SrAlGa3 [I-4m2, tetragonal] by PBE (remark: doubtful) => energy of mixing from SrAl4 and SrGa4 in the I4/mmm structure -7.862 meV/atom